DFT results

- Cu at the symmetric (10-11)[1-210] tilt GB in Ru (hcp), solute in place of Ru, solute density per area 7.6 nm⁻²: PBEsol + Landauer transport (remark: the same calculation in r2SCAN missed its lab check on pure metals' clean boundaries; may not be converged) solute-induced increase in specific grain boundary resistance 0.127 fΩ m², specific resistance 0.411 fΩ m², R̄ 39.9 %, Landauer conductance per unit area 0.9716 ×10¹⁵ S/m²
- Al at the Σ3(111)[1-10] coherent twin boundary in fcc Cu, solute in place of Cu, solute density per area 3.01 nm⁻²: PBEsol + Landauer transport (remark: the same calculation in r2SCAN missed its lab check on pure metals' clean boundaries; the solute hardly binds there; the solute's site lies off the boundary plane; may not be converged) solute-induced increase in specific grain boundary resistance 0.0327 fΩ m², specific resistance 0.0593 fΩ m², R̄ 6.20 %, Landauer conductance per unit area 1.045 ×10¹⁵ S/m²
- bcc Mo Σ9 (114)[1-10] symmetrical tilt grain boundary containing Sn, solute in place of Mo, solute density per area 2.37 nm⁻²: r²SCAN + Landauer transport (remark: this method missed its lab check on pure metals' clean boundaries; may not be converged) solute-induced increase in specific grain boundary resistance 0.037 fΩ m², specific resistance 0.928 fΩ m², R̄ 53.3 %, Landauer conductance per unit area 0.5741 ×10¹⁵ S/m²
- interstitial O at the asymmetric 52.2° grain boundary (3 -4 0)/(2 -11 10) (Σ75) in CsCl-type RuAl, site ranked 16 of 127 from the most stable by a learned potential, 0.75 solute atoms per nm²: r²SCAN + Landauer transport (remark: this method missed its lab check on pure metals' clean boundaries) solute-induced increase in specific grain boundary resistance 0.046 fΩ m², specific resistance 1.39 fΩ m², mean electron reflection probability for incidence from the (3 -4 0) grain 65.3 %, mean electron reflection probability for incidence from the (2 -11 10) grain 65.4 %, Landauer conductance per unit area 0.4713 ×10¹⁵ S/m²
- N at the symmetric Σ9 (221)[1-10] tilt GB in Ir (fcc), interstitial impurity, 1.13 impurity atoms per nm²: r²SCAN + Landauer transport (remark: this method missed its lab check on pure metals' clean boundaries; may not be converged) solute-induced increase in specific grain boundary resistance 0.034 fΩ m², specific resistance 0.668 fΩ m², R̄ 56.7 %, Landauer conductance per unit area 0.8485 ×10¹⁵ S/m²
- Cl substituting for Al at the Σ3 (112)[1-10] symmetric tilt grain boundary in CsCl-type NiAl, 4.98 solute atoms per nm²: r²SCAN + Landauer transport (remark: this method missed its lab check on pure metals' clean boundaries; the solute changed the boundary's structure; may not be converged) solute-induced increase in specific grain boundary resistance 0.906 fΩ m², specific resistance 1.20 fΩ m², R̄ 55.6 %, Landauer conductance per unit area 0.4646 ×10¹⁵ S/m²
- Ti substituting for Cu at the (101)[010] symmetric tilt grain boundary in θ-CuAl2, solute coverage of 1.08 nm⁻²: LAK + Landauer transport (remark: the same calculation in r2SCAN missed its lab check on pure metals' clean boundaries; a lower structure of the clean boundary exists; may not be converged) solute-induced increase in specific grain boundary resistance 0.202 fΩ m², specific resistance 0.879 fΩ m², R̄ 45.7 %, Landauer conductance per unit area 0.5200 ×10¹⁵ S/m²
- Ti substituting for Si at the (113) twin boundary in C54 TiSi2, 1.4 solute atoms per nm², with a the shortest axis and c the longest: LAK + Landauer transport (remark: the same calculation in r2SCAN missed its lab check on pure metals' clean boundaries; may not be converged) solute-induced increase in specific grain boundary resistance 0.080 fΩ m², specific resistance 1.74 fΩ m², R̄ 51.3 %, Landauer conductance per unit area 0.2945 ×10¹⁵ S/m²
- Ti at the Σ5 (310)[001] symmetric tilt grain boundary in fcc Rh, solute in place of Rh, solute density per area 4.38 nm⁻²: r²SCAN + Landauer transport (remark: this method missed its lab check on pure metals' clean boundaries; may not be converged) solute-induced increase in specific grain boundary resistance 0.14 fΩ m², specific resistance 0.664 fΩ m², R̄ 61.1 %, Landauer conductance per unit area 0.9196 ×10¹⁵ S/m²
- Si substituting for Al at the Σ5 (210)[001] symmetric tilt grain boundary in L12 Al3Sc, 2.68 solute atoms per nm²: LAK + Landauer transport (remark: the same calculation in r2SCAN missed its lab check on pure metals' clean boundaries; may not be converged) solute-induced increase in specific grain boundary resistance 0.23 fΩ m², specific resistance 1.79 fΩ m², R̄ 50.7 %, Landauer conductance per unit area 0.2830 ×10¹⁵ S/m²
- C substituting for Si at the Σ5 (310)[001] symmetric tilt grain boundary in fluorite CoSi2, solute coverage of 1.12 nm⁻²: r²SCAN + Landauer transport (remark: this method missed its lab check on pure metals' clean boundaries; a lower structure may exist; may not be converged) solute-induced increase in specific grain boundary resistance 0.45 fΩ m², specific resistance 2.81 fΩ m², R̄ 69.1 %, Landauer conductance per unit area 0.2462 ×10¹⁵ S/m²